- non-crystalline In–Ga–Zn oxide with [In]:[Ga]:[Zn] = 2:2:1, O atom (of a hydroxyl; neighbours In at 2.32 Å (which has 6 O), In at 2.34 Å (5 O), In at 2.35 Å (6 O); H at 0.989 Å; 0.99 Å from the defect) at interstitial H (charge +1; as a hydroxyl; nearest metals In at 2.7 Å, Zn at 2.9 Å, In at 3.0 Å, Zn at 3.0 Å and In at 3.0 Å): r2SCAN (remark: such values missed their lab check; a learned potential made the glass; includes a lasting rearrangement of the glass) NQCC C_Q for ¹⁷O -4.42 MHz, ηQ 0.44
- In2O3 in the amorphous state, O atom (bonded to 3 In; 3.01 Å from the defect) at an O vacancy holding one H (charge -1; as H on metal; the missing O was bonded to 3 In; nearest metals In at 1.7 Å, In at 1.9 Å, In at 2.2 Å, In at 3.3 Å and In at 3.7 Å): LAK on r2SCAN geometries (remark: such values missed their lab check; a learned potential made the glass; the structure isn't a minimum in HSE06; it may ionize in a larger cell; metals trap two of the electrons, and in HSE06 such forms are almost never as stable as charge +1) NQCC C_Q for ¹⁷O 4.21 MHz
- amorphous In-Ga-Zn oxide (In:Ga:Zn = 5:1:3), O atom (bonded to 3 In and 1 Zn; 3.24 Å from the defect) at an O vacancy with one H 3.7 Å away (charge +1; as H on metal; the missing O was bonded to 3 In and 1 Zn; the metals nearest to the vacant site are Zn at 1.6 Å, In at 2.1 Å, In at 2.6 Å, Zn at 3.0 Å and In at 3.0 Å): HSE06 on r2SCAN geometries (remark: such values missed their lab check; a learned potential made the glass) NQCC C_Q for ¹⁷O -2.79 MHz
- non-crystalline In–Ga–Zn oxide with [In]:[Ga]:[Zn] = 2:3:1, O atom (bonded to 3 Ga at 1.87 to 1.95 Å), defect-free, quenched sample 4: HSE06 on r2SCAN geometries (remark: such values missed their lab check; a learned potential made the glass) NQCC C_Q for ¹⁷O 5.87 MHz
- amorphous In-Ga-O with In:Ga = 2:1, O atom (bonded to 2 In and 1 Ga; 2.89 Å from the defect) at an O vacancy holding two H (charge 0; as two H on metals; the missing O was bonded to 1 In and 2 Ga; nearest metals Ga at 1.9 Å, Ga at 2.0 Å, In at 2.5 Å, In at 3.1 Å and In at 3.3 Å): HSE06 on r2SCAN geometries (remark: such values missed their lab check; a learned potential made the glass; the sign means little, as η is near 1) NQCC C_Q for ¹⁷O 5.42 MHz
- non-crystalline In–Ga–Zn oxide with [In]:[Ga]:[Zn] = 1:1:2, O atom (bonded to 3 In and 1 Zn; 2.69 Å from the defect) at interstitial H (charge -1; as H on metal; nearest metals Ga at 1.7 Å, In at 1.9 Å, Zn at 2.8 Å, Zn at 2.9 Å and Zn at 3.2 Å): LAK on r2SCAN geometries (remark: such values missed their lab check; a learned potential made the glass; usually not the lowest form at this charge) NQCC C_Q for ¹⁷O -2.29 MHz
- amorphous In-Zn-O with In:Zn = 5:1, O atom (bonded to 3 In; to 4 In without the defect; 3.34 Å from the defect) at interstitial H (charge -1; as a hydroxyl; nearest metals Zn at 2.4 Å, In at 2.6 Å, In at 2.9 Å, In at 3.0 Å and In at 3.0 Å): HSE06 on r2SCAN geometries (remark: such values missed their lab check; a learned potential made the glass; the structure isn't a minimum in HSE06; it may ionize in a larger cell; metals trap two of the electrons, and in HSE06 such forms are almost never as stable as charge +1; includes a lasting rearrangement of the glass) NQCC C_Q for ¹⁷O 2.88 MHz
- amorphous In-Ga-Zn oxide (In:Ga:Zn = 2:1:3), O atom (bonded to 2 In, 1 Ga and 1 Zn; 2.64 Å from the defect) at an O vacancy holding one H (charge +1; as H on metal; the missing O was bonded to 2 In and 1 Ga; nearest metals In at 2.1 Å, In at 2.3 Å, Ga at 2.7 Å, Zn at 3.0 Å and Ga at 3.2 Å): r2SCAN (remark: such values missed their lab check; a learned potential made the glass; includes a lasting rearrangement of the glass) NQCC C_Q for ¹⁷O -3.28 MHz, ηQ 0.32
- non-crystalline In–Ga–Zn oxide with [In]:[Ga]:[Zn] = 3:2:1, O atom (bonded to 2 Ga and 1 Zn; 3.69 Å from the defect) at interstitial H (charge +1; as a hydroxyl; nearest metals Ga at 2.5 Å, In at 2.7 Å, Zn at 2.8 Å, Ga at 3.1 Å and In at 3.1 Å): r2SCAN (remark: such values missed their lab check; a learned potential made the glass; includes a lasting rearrangement of the glass) NQCC C_Q for ¹⁷O 4.57 MHz, ηQ 0.30
- amorphous In-Ga-Zn oxide (In:Ga:Zn = 1:1:4), O atom (bonded to 2 Ga and 1 Zn; 3.15 Å from the defect) at interstitial H (charge -1; as a hydroxyl; nearest metals Zn at 2.3 Å, Zn at 2.7 Å, Zn at 2.7 Å, Ga at 2.8 Å and In at 2.8 Å): LAK on r2SCAN geometries (remark: such values missed their lab check; a learned potential made the glass; metals trap two of the electrons, and in HSE06 such forms are almost never as stable as charge +1; includes a lasting rearrangement of the glass) NQCC C_Q for ¹⁷O 4.09 MHz
- amorphous In-Zn oxide (In:Zn = 1:1), O atom (neighbours Zn at 2.04 Å (which has 5 O), In at 2.11 Å (6 O), In at 2.18 Å (3 O), In at 2.23 Å (6 O); 3.4 Å from the defect) at an O vacancy (charge 0; the missing O was bonded to 2 In and 2 Zn; nearest metals In at 1.4 Å, Zn at 1.7 Å, In at 2.6 Å, Zn at 2.7 Å and Zn at 3.0 Å): HSE06 on r2SCAN geometries (remark: such values missed their lab check; a learned potential made the glass; it may ionize in a larger cell) NQCC C_Q for ¹⁷O 2.19 MHz, ηQ 0.33
- amorphous InGaZnO4 of low density (4.75 g/cm³), O atom (bonded to 1 Ga and 3 Zn; to 1 Ga and 2 Zn without the defect; 3.57 Å from the defect) at an O vacancy with one H 4.1 Å away (charge +1; as H on metal; the missing O was bonded to 2 Ga and 1 Zn; the metals nearest to the vacant site are Zn at 2.0 Å, Ga at 2.5 Å, Ga at 3.3 Å, In at 3.6 Å and In at 3.7 Å): r2SCAN (remark: such values missed their lab check; a learned potential made the glass; includes a lasting rearrangement of the glass; the sign means little, as η is near 1) NQCC C_Q for ¹⁷O 3.73 MHz, ηQ 0.98
- amorphous Ga-Zn oxide (Ga:Zn = 1:1), O atom (bonded to 2 Ga and 1 Zn; 3.76 Å from the defect) at an O vacancy (charge 0; the missing O was bonded to 2 Ga and 1 Zn; nearest metals Ga at 1.4 Å, Zn at 1.9 Å, Ga at 2.0 Å, Ga at 3.3 Å and Ga at 3.4 Å): r2SCAN (remark: such values missed their lab check; a learned potential made the glass) NQCC C_Q for ¹⁷O 5.42 MHz, ηQ 0.42
- amorphous In-Zn-O with In:Zn = 2:1, O atom (bonded to 3 In at 2.12 to 2.18 Å), defect-free, quenched sample 5: r2SCAN (remark: such values missed their lab check; a learned potential made the glass) NQCC C_Q for ¹⁷O 2.99 MHz, ηQ 0.30
- amorphous In-Zn-O with In:Zn = 1:3, O atom (bonded to 2 In and 1 Zn; 2.64 Å from the defect) at an O vacancy (charge +2; the missing O was bonded to 1 In and 3 Zn; nearest metals Zn at 2.2 Å, Zn at 2.2 Å, In at 2.6 Å, Zn at 2.6 Å and Zn at 3.5 Å): LAK on r2SCAN geometries (remark: such values missed their lab check; a learned potential made the glass) NQCC C_Q for ¹⁷O -3.99 MHz
- amorphous In-Zn-O with In:Zn = 1:2, O atom (bonded to 3 In and 1 Zn; 3.40 Å from the defect) at an O vacancy with two H 4.3 Å away (charge 0; as two H on metals; the missing O was bonded to 4 In; the metals nearest to the vacant site are In at 2.2 Å, In at 2.7 Å, In at 2.7 Å, In at 2.9 Å and Zn at 3.0 Å): r2SCAN (remark: such values missed their lab check; a learned potential made the glass; includes a lasting rearrangement of the glass) NQCC C_Q for ¹⁷O 2.21 MHz, ηQ 0.83
- amorphous Ga-Zn oxide (Ga:Zn = 5:1), O atom (bonded to 1 Ga and 2 Zn; 3.92 Å from the defect) at an O vacancy (charge +2; the missing O was bonded to 3 Ga; nearest metals Ga at 2.0 Å, Ga at 2.2 Å, Ga at 2.2 Å, Ga at 3.1 Å and Ga at 3.6 Å): LAK on r2SCAN geometries (remark: such values missed their lab check; a learned potential made the glass) NQCC C_Q for ¹⁷O 4.80 MHz
- amorphous In-Ga-O with In:Ga = 3:1, O atom (bonded to 4 In; 3.83 Å from the defect) at an O vacancy holding two H (charge +2; as one H on metal and a hydroxyl; the missing O was bonded to 2 In and 2 Ga; nearest metals Ga at 1.8 Å, In at 2.4 Å, Ga at 2.4 Å, In at 2.4 Å and Ga at 3.4 Å): LAK on r2SCAN geometries (remark: such values missed their lab check; a learned potential made the glass) NQCC C_Q for ¹⁷O -2.30 MHz
- amorphous In-Ga-O with In:Ga = 1:1, O atom (bonded to 1 In and 2 Ga; 2.89 Å from the defect) at an O vacancy holding one H (charge -1; as H on metal; the missing O was bonded to 3 In and 1 Ga; nearest metals Ga at 1.5 Å, In at 2.4 Å, In at 2.4 Å, In at 2.5 Å and Ga at 3.6 Å): r2SCAN (remark: such values missed their lab check; a learned potential made the glass; it may ionize in a larger cell; metals trap two of the electrons, and in HSE06 such forms are almost never as stable as charge +1) NQCC C_Q for ¹⁷O 4.58 MHz, ηQ 0.54
- non-crystalline In–Ga–Zn oxide with [In]:[Ga]:[Zn] = 1:2:1, O atom (bonded to 1 In and 2 Ga; 3.58 Å from the defect) at interstitial H (charge +1; as a hydroxyl; nearest metals Ga at 2.4 Å, Ga at 2.5 Å, In at 2.6 Å, Ga at 2.7 Å and In at 3.0 Å): HSE06 on r2SCAN geometries (remark: such values missed their lab check; a learned potential made the glass) NQCC C_Q for ¹⁷O 5.91 MHz
- amorphous Ga-Zn-O with Ga:Zn = 1:2, O atom (bonded to 4 Zn; 2.68 Å from the defect) at interstitial H (charge +1; as a hydroxyl; nearest metals Zn at 2.3 Å, Zn at 2.5 Å, Ga at 2.6 Å, Zn at 2.8 Å and Zn at 2.9 Å): HSE06 on r2SCAN geometries (remark: such values missed their lab check; a learned potential made the glass) NQCC C_Q for ¹⁷O -1.96 MHz
- amorphous Ga-Zn-O with Ga:Zn = 2:1, O atom (bonded to 1 Ga and 3 Zn at 1.89 to 2.06 Å), defect-free, quenched sample 3: r2SCAN (remark: such values missed their lab check; a learned potential made the glass) NQCC C_Q for ¹⁷O -1.59 MHz, ηQ 0.72
- non-crystalline In–Ga–Zn oxide with [In]:[Ga]:[Zn] = 1:3:6, O atom (bonded to 1 In and 3 Zn at 1.94 to 2.36 Å), defect-free, quenched sample 8: r2SCAN (remark: such values missed their lab check; a learned potential made the glass) NQCC C_Q for ¹⁷O -2.79 MHz, ηQ 0.13
- non-crystalline In–Ga–Zn oxide with [In]:[Ga]:[Zn] = 3:1:1, O atom (bonded to 2 In and 1 Zn; 3.78 Å from the defect) at interstitial H (charge -1; as H on metal; nearest metals Zn at 1.7 Å, In at 1.8 Å, Zn at 2.8 Å, Ga at 3.1 Å and In at 3.2 Å): r2SCAN (remark: such values missed their lab check; a learned potential made the glass; usually not the lowest form at this charge) NQCC C_Q for ¹⁷O 5.11 MHz, ηQ 0.08
- amorphous In-Ga-Zn oxide (In:Ga:Zn = 2:1:1), O atom (bonded to 2 In and 2 Zn; 3.33 Å from the defect) at an O vacancy (charge +2; the missing O was bonded to 1 In, 2 Ga and 1 Zn; nearest metals In at 1.9 Å, Ga at 2.2 Å, Zn at 2.2 Å, Ga at 2.3 Å and Zn at 2.9 Å): HSE06 on r2SCAN geometries (remark: such values missed their lab check; a learned potential made the glass) NQCC C_Q for ¹⁷O 3.52 MHz
- amorphous In-Ga-O with In:Ga = 1:5, O atom (bonded to 2 In and 1 Ga; 2.59 Å from the defect) at an O vacancy with one H 3.0 Å away (charge -1; as H on metal; the missing O was bonded to 3 Ga; the metals nearest to the vacant site are Ga at 1.4 Å, Ga at 1.7 Å, Ga at 2.2 Å, Ga at 3.5 Å and Ga at 3.5 Å): r2SCAN (remark: such values missed their lab check; a learned potential made the glass; metals trap two of the electrons, and in HSE06 such forms are almost never as stable as charge +1; includes a lasting rearrangement of the glass) NQCC C_Q for ¹⁷O 6.06 MHz, ηQ 0.23
- Ga2O3 in the amorphous state, O atom (bonded to 4 Ga; to 3 Ga without the defect; 3.75 Å from the defect) at an O vacancy (charge +2; the missing O was bonded to 3 Ga; nearest metals Ga at 2.2 Å, Ga at 2.5 Å, Ga at 2.5 Å, Ga at 3.0 Å and Ga at 3.6 Å): r2SCAN (remark: such values missed their lab check; a learned potential made the glass) NQCC C_Q for ¹⁷O 3.16 MHz, ηQ 0.58
- non-crystalline In–Ga–Zn oxide with [In]:[Ga]:[Zn] = 2:1:2, O atom (bonded to 1 In, 2 Ga and 1 Zn; 2.92 Å from the defect) at an O vacancy holding one H (charge +1; as H on metal; the missing O was bonded to 1 In, 1 Ga and 1 Zn; nearest metals Ga at 1.7 Å, In at 2.3 Å, Zn at 2.4 Å, In at 3.3 Å and Zn at 3.3 Å): HSE06 on r2SCAN geometries (remark: such values missed their lab check; a learned potential made the glass) NQCC C_Q for ¹⁷O 1.41 MHz
- non-crystalline In–Ga–Zn oxide with [In]:[Ga]:[Zn] = 4:1:1, O atom (bonded to 4 In; 2.46 Å from the defect) at interstitial H (charge -1; as a hydroxyl; nearest metals Ga at 2.4 Å, In at 2.7 Å, In at 2.7 Å, In at 2.9 Å and In at 3.1 Å): HSE06 on r2SCAN geometries (remark: such values missed their lab check; a learned potential made the glass; metals trap two of the electrons, and in HSE06 such forms are almost never as stable as charge +1; includes a lasting rearrangement of the glass) NQCC C_Q for ¹⁷O 2.88 MHz
- non-crystalline In–Ga–Zn oxide with [In]:[Ga]:[Zn] = 1:4:1, O atom (bonded to 2 Ga and 1 Zn; 2.67 Å from the defect) at interstitial H (charge -1; as H on metal; nearest metals Ga at 1.6 Å, Ga at 2.1 Å, In at 3.1 Å, Ga at 3.3 Å and Ga at 3.4 Å): r2SCAN (remark: such values missed their lab check; a learned potential made the glass; usually not the lowest form at this charge; includes a lasting rearrangement of the glass) NQCC C_Q for ¹⁷O 5.91 MHz, ηQ 0.20
- non-crystalline In–Ga–Zn oxide with [In]:[Ga]:[Zn] = 1:3:2, O atom (neighbours Zn at 1.93 Å (which has 5 O), Ga at 1.94 Å (3 O), Zn at 2.10 Å (4 O), Zn at 2.10 Å (4 O); 3.27 Å from the defect) at an O vacancy (charge 0; the missing O was bonded to 2 Ga and 2 Zn; nearest metals Zn at 1.5 Å, Ga at 1.5 Å, Zn at 2.3 Å, Ga at 2.3 Å and Ga at 3.5 Å): LAK on r2SCAN geometries (remark: such values missed their lab check; a learned potential made the glass) NQCC C_Q for ¹⁷O 2.73 MHz, ηQ 0.65